First-principles data

Mo(110) with 3.6 F/nm² on the terrace, etch step *MoOF2 + *F → MoOF3(g) (the Mo is an adatom, and takes F from the terrace), 1.12 nm^2 surface supercell | rev-vdW-DF2//r2SCAN+rVV10 (remark: not checked against measurements; a structure isn't fully relaxed) | energy of reaction to the adsorbed products, desorption energy not included: 0.30 eV
unpassivated, adsorbate-free p(2x2) Si(100) with asymmetric surface dimers, SnCl4 adsorbed, 1.18 nm² surface unit cell, gas-phase pressure of 10 Pa | transition-state theory on optB88-vdW//r2SCAN+rVV10 (remark: not checked against measurements; a lower, reacted state exists) | common logarithm of the fraction of sites occupied by the intact molecule at equilibrium at 250 °C, disregarding reactions: -5.5
TiSi₂(001) (Strukturbericht C54, clean surface), surface Si atom (bonded to 2 Si and 4 Ti, and to C of the adsorbate; level with the adsorbate-free surface's top heavy atom) beside intact adsorbed acetic acid, adsorption density 0.64 nm⁻² | RPBE ΔSCF on r2SCAN+rVV10 geometries (remark: its lab check passed, but had no case like this; the thin slab distorts; the surface is metastable, as it has a lower form) | Si 2p3/2 core-electron binding energy (CEBE) from E_F on a scale anchored to one measured line: 99.37 eV | silicon 2p3/2 core-electron binding energy shift (ΔCEBE) from the same level in the substrate: 0.29 eV
V_O–H complex with a single H in a-InGaZnO₄ (quenched at 270 K/ps), E_F = CBM, chemical-potential references ½O₂, ½H₂ | DD-PBE0 (remark: a learned potential made the glass; not checked against measurements) | site-to-site standard deviation of the formation energy in charge state +1: 0.42 eV